{"formula": "AuCuF6", "sg": "R-3", "xc": "DFT-PBEsol", "shear modulus (VRH average) [GPa]": 19.03, "polycrystalline Young's modulus (Hill) [GPa]": 45.76, "single-crystal elastic constant C44 [GPa]": 24.79, "shear sound speed (polycrystalline) [km s⁻¹]": 1.859, "ΘD (elastic) [K]": 252.9}
{"formula": "InAl3Sb3As", "sg": "R3m", "xc": "DFT-PBEsol", "shear modulus (VRH average) [GPa]": 26.58, "polycrystalline Young's modulus (Hill) [GPa]": 68.35, "single-crystal elastic constant C11 [GPa]": 91.36, "single-crystal elastic constant C12 [GPa]": 36.79, "single-crystal elastic constant C13 [GPa]": 29.71, "single-crystal elastic constant C33 [GPa]": 103.6}
{"formula": "PtAg5", "sg": "P-62m, no. 189", "xc": "PET-MAD-S 1.6 (machine-learned potential)", "shear modulus (VRH average) [GPa]": 33.53, "polycrystalline Young's modulus (Hill) [GPa]": 91.07, "single-crystal elastic constant C11 [GPa]": 152.8, "single-crystal elastic constant C12 [GPa]": 88.16, "single-crystal elastic constant C13 [GPa]": 75.52, "single-crystal elastic constant C33 [GPa]": 177.3}
{"formula": "Ag2HgSnS2Se2", "sg": "Fmm2", "xc": "DFT-PBEsol", "shear modulus (VRH average) [GPa]": 14.24, "polycrystalline Young's modulus (Hill) [GPa]": 39.45, "ν (Hill average)": 0.385, "longitudinal sound velocity vl (polycrystalline) [km s⁻¹]": 3.518, "shear sound speed (polycrystalline) [km s⁻¹]": 1.522, "ΘD (elastic) [K]": 173.8}
{"formula": "HfTiGe2Te2", "sg": "P4mm, no. 99", "xc": "DFT-HSE06", "shear modulus (VRH average) [GPa]": 70.56, "polycrystalline Young's modulus (Hill) [GPa]": 171.9, "single-crystal elastic constant C11 [GPa]": 184.5, "single-crystal elastic constant C12 [GPa]": 70.72, "single-crystal elastic constant C13 [GPa]": 58.13, "single-crystal elastic constant C33 [GPa]": 172.6}
{"formula": "NiCuTe", "sg": "F-43m", "xc": "PET-OMat-S (machine-learned potential)", "shear modulus (VRH average) [GPa]": 17.66, "polycrystalline Young's modulus (Hill) [GPa]": 50.11, "single-crystal elastic constant C11 [GPa]": 118.7, "single-crystal elastic constant C12 [GPa]": 95.20, "single-crystal elastic constant C44 [GPa]": 23.21, "ν (Hill average)": 0.419}
{"formula": "NaAgSe", "sg": "Cmme, no. 67", "xc": "PET-MAD-S 1.6+D3(BJ) (machine-learned potential)", "remark": "doubtful: it relaxed to a cell whose proportions differ from the given one's by over 8%", "shear modulus (VRH average) [GPa]": 6.28, "polycrystalline Young's modulus (Hill) [GPa]": 17.44, "ν (Hill average)": 0.390, "longitudinal sound velocity vl (polycrystalline) [km s⁻¹]": 2.798, "shear sound speed (polycrystalline) [km s⁻¹]": 1.189, "ΘD (elastic) [K]": 134.8}
{"formula": "Cs2CdZnF6", "sg": "Fm-3m, no. 225", "xc": "CAM-B3LYP", "shear modulus (VRH average) [GPa]": 31.98, "polycrystalline Young's modulus (Hill) [GPa]": 83.24, "single-crystal elastic constant C11 [GPa]": 108.6, "single-crystal elastic constant C12 [GPa]": 50.41, "single-crystal elastic constant C44 [GPa]": 34.05, "maximum phonon frequency at Γ (simulation cell) [cm⁻¹]": 454.9}
{"formula": "BaCaHgSb2", "sg": "Cmc2_1, no. 36", "xc": "SevenNet-0 (machine-learned potential)", "shear modulus (VRH average) [GPa]": 11.39, "polycrystalline Young's modulus (Hill) [GPa]": 30.37, "ν (Hill average)": 0.334, "longitudinal sound velocity vl (polycrystalline) [km s⁻¹]": 2.745, "shear sound speed (polycrystalline) [km s⁻¹]": 1.372, "ΘD (elastic) [K]": 141.3}
{"formula": "RbMgN3O6", "sg": "R3, no. 146", "xc": "DFT-PBEsol", "shear modulus (VRH average) [GPa]": 15.10, "polycrystalline Young's modulus (Hill) [GPa]": 39.33, "single-crystal elastic constant C11 [GPa]": 52.76, "single-crystal elastic constant C12 [GPa]": 24.38, "single-crystal elastic constant C13 [GPa]": 20.73}
{"formula": "AgZnIn2", "sg": "Amm2", "xc": "PET-OMat-S (machine-learned potential)", "shear modulus (VRH average) [GPa]": 13.21, "polycrystalline Young's modulus (Hill) [GPa]": 36.02, "ν (Hill average)": 0.363, "longitudinal sound velocity vl (polycrystalline) [km s⁻¹]": 2.837, "shear sound speed (polycrystalline) [km s⁻¹]": 1.315, "ΘD (elastic) [K]": 157.6}
{"formula": "TaCoGe", "sg": "P6_3mc, no. 186", "xc": "DFT-PBEsol", "shear modulus (VRH average) [GPa]": 103.6, "polycrystalline Young's modulus (Hill) [GPa]": 265.0, "single-crystal elastic constant C11 [GPa]": 366.0, "single-crystal elastic constant C12 [GPa]": 158.8, "single-crystal elastic constant C13 [GPa]": 127.9, "single-crystal elastic constant C33 [GPa]": 270.1}